When Li9Cr2F15 (space group P-3, No. 147) is calculated with harmonic phonons (r2SCAN+U, with PBEsol+U's Born charges), the softest zone-centre optic mode frequency (r²SCAN+U, negative when imaginary) is 93 cm^-1, the highest zone-centre mode frequency from r²SCAN+U, neglecting LO–TO splitting is 652 cm^-1, the r2SCAN+U frequency of the lowest cell-doubling zone-boundary phonon (imaginary modes listed as negative) is 52 cm^-1, the r2SCAN+U most negative phonon frequency (0 if no imaginary modes) is 0 cm^-1, the phonon ω_max (r2SCAN+U) is 659 cm^-1 and the average vibrational frequency from r2SCAN with a Hubbard U correction is 329 cm^-1.
When Li4ThGe2 (space group R-3m, No. 166) (temperature: 300, doping: 20) is calculated with r²SCAN, the electron conductivity effective mass m*_c (n = 10²⁰ cm⁻³, T = 300 K) is 0.36 m₀, the Fermi surface complexity factor at 300 K for an electron concentration of 10²⁰ cm⁻³ is 4.6, the transport effective mass of holes for p = 10²⁰ cm⁻³ at 300 K is 0.47 m₀, the complexity factor (p-type, 10²⁰ carriers/cm³, 300 K) is 3.2 and the two-signed Seebeck coefficient S (T = 300 K) is 2 μV K⁻¹.
When Tl3TaSe4 (space group I-43m, No. 217) is calculated with r2SCAN+rVV10, the ρ is 7.55 g cm⁻³, the formation energy ΔE_cp relative to the most competing phases is -40 meV/atom and the E_coh is 3.95 eV atom⁻¹.
When BeSi2P2 (space group I4_1/amd, No. 141) is calculated with r²SCAN, the ρ is 2.43 g cm⁻³, the formation energy ΔE_cp relative to the most competing phases is 46 meV/atom and the E_coh is 4.30 eV atom⁻¹.
We ran r2SCAN+rVV10 on NaLi4AuO4 (space group C2/m) and found that its formation energy from the elements is -1.60 eV atom⁻¹.
When Ti6BP2 (space group P-62m, No. 189) is calculated with r²SCAN, the ρ is 4.76 g cm⁻³, the formation energy ΔE_cp relative to the most competing phases is -22 meV/atom, the E_coh is 5.58 eV atom⁻¹ and the D(E_F) is 0.29 per eV per atom.
When ScMnB4 (space group Cmmm, No. 65) is calculated with r²SCAN, the volume per atom is 8.8 A^3/atom.
When MgOsB4 (space group Cmmm) is calculated with PBE, the ρ is 7.45 g cm⁻³, the formation energy ΔE_cp relative to the most competing phases is 42 meV/atom, the E_coh is 5.96 eV atom⁻¹ and the D(E_F) is 0.26 per eV per atom.
We ran r2SCAN with independent particles and HSE06's gap, at 589 nm on Mg2CdMoO6 (space group R3, No. 146) (gap: HSE06, wavelength: 589, thickness: 500) and found that its n at 589 nm (for ħω < direct E_g) is 2.37 and its birefringence Δn at 589 nm for a photon energy below the direct gap is 0.040.
When Tl3In2F7 (space group P1) is calculated with optB86b-vdW, the volume per atom is 19.7 A^3/atom.
We ran r2SCAN, for the best-conducting or the mean polarisation on TiN and found that its first plasmon energy E_p (best-conducting or mean polarisation) is 2.74 eV.
We ran HSE06 on CuAlSi2As4 (space group I-42m, No. 121) and found that its volume per atom is 21.1 A^3/atom.
When SnP3 (space group R-3m, No. 166) is calculated with PBEsol, the superconducting coherence length in the clean limit is 1340 nm, the λ⟨ω²⟩ is 268 meV², the London penetration depth λ_L in the clean limit is 67 nm and the Allen–Dynes logarithmic average frequency is 17.7 meV.
When MgS2 (space group Pa-3) (temperature: 300, doping: 20) is calculated with r²SCAN, the complexity factor (p-type, 10²⁰ carriers/cm³, 300 K) is 5.6, the p-type power factor maximised over carrier concentration at 300 K for a 10 fs scattering time is 22.5 μW/(cm K²), the best-axis power factor S²σ at optimal hole doping at 300 K for a relaxation time of 10 fs is 22.5 μW/(cm K²) and the p-type power factor anisotropy at 300 K (best-axis peak over worst-axis value at the same doping) is 1.0.
When Rb2SrSb2O7 (space group I4/mmm) is calculated with r²SCAN, the calculated E_g is 1.16 eV.
We ran r²SCAN on Pt5AgSi (space group P4/mmm, No. 123) and found that its resistivity ρ at 300 K is 13.2 μΩ·cm.
We ran HSE06 on K2Mg(SeO3)2 (space group R-3m, No. 166) and found that its calculated min. direct gap is 6.10 eV.
When LiMgPO4 (space group Pnma) is calculated with r²SCAN, the calculated E_g is 6.48 eV.
We ran PBEsol on ScBeC (space group P-6m2) and found that its ρ is 3.67 g cm⁻³ and its D(E_F) is 0.37 per eV per atom.
In the lab, CsI (B2, Pm-3m) shows a formation enthalpy of -346.6 kJ/mol (298.15 K). When CsI (space group Fm-3m) is calculated with r2SCAN+rVV10, the formation energy from the elements is -1.76 eV atom⁻¹.
When orthorhombic GeSe is calculated with r2SCAN+D4, averaged at 300 K, the average hole effective mass is 1.01 m₀.
We ran PBEsol, from the optical spectrum on Zr3P2Te (space group R-3m, No. 166) (wavelength: 633, thickness: 10) and found that its Drude plasma energy ħω_p is 3.67 eV.
When LiB3 (space group I4/mcm, No. 140) is calculated with r²SCAN, the calculated E_g is 0.95 eV.
We ran isotropic Eliashberg theory in PBEsol on LaPdSi (space group P-6m2, No. 187) and found that its superconducting critical temperature T_c from the isotropic Eliashberg equations is 7.3 K.